Computed values

When an O atom (bonded to 2 In and 1 Ga at 1.85 to 2.17 Å) in a-InGaZnO (In:Ga:Zn = 3:1:2) (defect-free quenched configuration #4) is calculated with HSE06 on r2SCAN geometries (remark: such values missed their lab check; a learned potential made the glass), the electric quadrupole coupling constant C_Q of the O-17 nucleus is 4.64 MHz. We ran r2SCAN meta-GGA on V_O close to the interface in SiO₂/Si(001) model 2 (d = 1.4 Å into a-SiO₂ from interface 1, 2 Si nearest neighbors, E_F − E_V(Si) = 0, O₂-molecule chemical potential) (remark: one site in one model; not checked against measurements) and found that its formation energy for a defect charge of 0 is 5.01 eV. We ran transition-state theory on optB88-vdW//r2SCAN+rVV10 (no better than guessing on published processes) on the initial uptake of tricarbonyl(cycloheptatriene)molybdenum after the inhibitor (dimethylamino)trimethylsilane (100 Pa; a layer with a one-molecule gap in each cell wherever it stays) on bare W(110) surface versus an amorphous Si₃N₄ surface with 4.3 NH₂ per nm² and 4.3 NH per nm² (precursor partial pressure 10 Pa) (remark: r2SCAN+rVV10 missed its lab check on sticking probabilities; first steps on ideal surfaces, not a film's selectivity; one patch of a glass that a learned potential made; the slab has a lower form; this approach missed its lab check on selectivity; uptake on W(110) may be too high) and found that its orders of magnitude by which uptake on W(110) is faster than on Si₃N₄ at 150 °C is 12.3, its orders of magnitude by which uptake on W(110) is faster than on Si₃N₄ at 250 °C is 11.0 and its orders of magnitude by which uptake on W(110) is faster than on Si₃N₄ at 350 °C is 10.1. When randomly placed Ti vacancies in Al2Ti (space group Cmmm) (6.2 per 100 lattice sites, or 19% of the Ti sites) is calculated with DFT (PBEsol), the RMS atomic displacement from lattice sites is 0.06 Å and the largest principal strain against the perfect crystal at equal volume (in any cell, uncertain by up to 2 points) is 1.1 %. We ran one-shot HSE06 on r2SCAN+rVV10 orbitals and geometries on a free-standing (110) slab of polar orthorhombic (Pca21) HfO₂ with 8 cation layers (polar axis along c, 1 O per surface replaced by 2 Cl each, per 36 Å² cell) (remark: not checked against measurements; the k-mesh can miss a band edge) and found that its electron affinity (EA) based on the bulk conduction band edge, averaged over the top and bottom surfaces is 3.37 eV. When gaseous GaMe3(OMe2) (name: (dimethyl ether)trimethylgallium) is calculated with B2GP-PLYP-D3(BJ)//ωB97X-D3(BJ) (remark: not checked against measurements; the ion is at best metastable; a dipole-bound anion wouldn't show in this basis), the adiabatic electron affinity (anion is a weakly bound complex of fragments) is -0.59 eV. We ran r2SCAN+rVV10 on single Au atom on freestanding 1H-MoSe₂ monolayer with one Se vacancy in the top Se layer (at its adsorption site for approach from above) (remark: this method missed its lab check) and found that its z coordinate relative to the sheet's mid-plane is 1.88 Å. We ran HSE06 hybrid DFT on Pb substituting for Ga (Pb_Ga) in α-Ga₂O₃ (remark: a further charge may be stable; this method missed its lab check) and found that its most positive stable charge state is 1 e and its lower end of the stable charge-state range is -1 e. We ran HSE06 on r2SCAN+rVV10 geometries on α-PbO₂-type TiO₂ with 2 Al substituted for Ti and 1 O vacancy per 8 formula units (lowest-energy configuration found, zero stress, space group P1) (remark: not checked against measurements; a lower form of the α-PbO2-type cell exists; the α-PbO2-type cell's phonons weren't tested) and found that its calculated VBM–CBM gap is 4.22 eV. We ran ωB97M-V/SMD//B3LYP-D4 with 12 explicit outer waters on [Si(OH)₄] (solvent: water) (tetrahedral geometry, singlet state) and found that its mean total intrinsic atomic orbital (IAO) charge of the outer-shell waters is 0.16 e. We ran RPBE on the coincidence interface of NiAl(110) with Si-terminated 3C-SiC(111) (10:14 lattice match, 10.9° rotation, strains of 1.4% and -0.6% in SiC) (remark: not checked against measurements; an idealized interface) and found that its work of cleaving inside the NiAl, leaving its interfacial layer attached is 2.84 J m⁻². When the reaction Rh(C2H5)F5* + H* → RhF5* + C2H6* on Rh(111) is calculated with harmonic transition-state theory on RPBE//rev-vdW-DF2 (remark: only an estimate, as no saddle converged), the log10 of the forward rate constant in site⁻¹ s⁻¹ at 200 °C and unit coverages is -4.0, the log10 of the forward rate constant in site⁻¹ s⁻¹ at 300 °C and unit coverages is -1.0, the log10 of the forward rate constant in site⁻¹ s⁻¹ at 400 °C and unit coverages is 1.2 and the common logarithm of the rate constant of the back reaction in s⁻¹ per site, at 300 °C and unit coverages is -3.2.